Calculated properties

Task: estimate the rev-vdW-DF2//r2SCAN+rVV10 result for the reaction O-H* + MoOF4 → O-MoOF3* + HF on (0001) surface of β-Si3N4 with 6.0 OH and 6.0 NH groups per square nanometre (1.50 nm² surface unit cell) (remark: r2SCAN+rVV10 missed its lab check on barriers; from a constrained structure, not a true saddle; includes a surface proton's move; the slab has a lower form).
Answer: activation barrier from the adsorbed state 1.10 eV

Task: estimate the HSE06-D3(BJ)//r2SCAN+rVV10 result for the reaction Al(CH3)2* → AlCH3* + CH3* (decomposition of an adsorbed fragment; the group's CH3 moves to a surface Si atom that is three or more bonds from its site, and its Al atom bonds to a surface Si atom that is two bonds from its site) at the two atoms of one dimer (Si-Al(CH3)2 and Si-CH3) on Si(001)-(2×1) with no spectator adsorbates around the reaction site (surface cell area 2.36 nm²) (remark: r2SCAN+rVV10 missed its lab check on barriers; a state with two lone dangling bonds may have a lower, spin-polarized form; the surface rearranged as it relaxed).
Answer: forward barrier from the beginning of the reaction path 0.34 eV, reverse barrier 1.38 eV and effective energy barrier (largest climb from any state to any later state on the path) 0.41 eV

Q: What does HSE06-D3(BJ)//r2SCAN+rVV10 give for the etch step (*O)3SiF + ClF3(g) → (*O)2SiF2 + *OClF2 (ClF3 breaking the Si-O back bond) on amorphous SiO2 with 4.1 OH per nm² (at the Si that starts bonded to F at 1.59, O at 1.60, O at 1.61 and O at 1.63 Å, whose 1.63 Å bond breaks, 1.45 nm² cell) (remark: r2SCAN+rVV10 missed its lab check on barriers; a lower path may exist; one patch of a glass that a learned potential made; one site of one small amorphous model; the reference surface relaxed to a lower form; the surface is metastable, as it has a lower form)?
A: The activation energy from the adsorbed state is 1.01 eV, the energy of the transition state with respect to the infinitely separated reactants is 0.44 eV, the reverse barrier is 1.64 eV and the overall reaction barrier, taken as the greatest climb from any state to one after it is 1.01 eV.

Q: What does ωB97M-V//r2SCAN+rVV10 give for the reaction SiH3Me → SiH2Me* + H* (opening one of the surface's Si-Ge bonds; SiH3Me = methylsilane) on dimerized (100) face of Si0.5Ge0.5 (2×1 reconstruction, every dimer atom singly H-terminated) (1.22 nm² surface unit cell) (remark: r2SCAN+rVV10 missed its lab check on barriers; one random arrangement of the alloy)?
A: The activation barrier from the adsorbed state is 2.11 eV and the energy of the transition state with respect to the separated reactants is 1.77 eV.

Task: estimate the ωB97M-V//r2SCAN+rVV10 result for the reaction GeH2(g) + H* → GeH3* (insertion in a surface bond) at a surface Ge atom on H-covered Ge(110) (1.36 nm² cell) (remark: not checked against measurements).
Answer: activation energy from the adsorbed state 0.19 eV, ETS − E(separated reactants) -0.50 eV and reverse barrier 1.60 eV

Q: What does HSE06-D3(BJ)//r2SCAN+rVV10 give for the reaction O-AlEt2* + H2O → O-AlEt(OH)* + C2H6 (co-reactant's ligand exchange; following O-H* + AlEt3 → O-AlEt2* + C2H6; the grafted Al is bonded to one O and one OH of the surface) on hydroxyl-terminated α-Al2O3(0001), 15.3 bridging OH per nm² (surface cell area 1.37 nm²) (remark: r2SCAN+rVV10 missed its lab check on barriers)?
A: The activation energy from the adsorbed state is 0.79 eV, the ETS − E(separated reactants) is 0.13 eV and the ΔE‡_rev (adsorbed products) is 2.12 eV.

Q: What does r2SCAN+rVV10 give for the reaction Ru(dmbd)(CO)3 → C9H9O3Ru* + H* (by C-H scission; Ru(dmbd)(CO)3 = tricarbonyl(2,3-dimethylbutadiene)ruthenium) on amorphous WO3 with 4.1 OH/nm² (model of the native oxide on W) (1.46 nm² surface unit cell) (remark: this method missed its lab check on barriers; one patch of a glass that a learned potential made)?
A: The activation barrier from the adsorbed state is 2.01 eV and the energy of the transition state with respect to the separated reactants is 1.17 eV.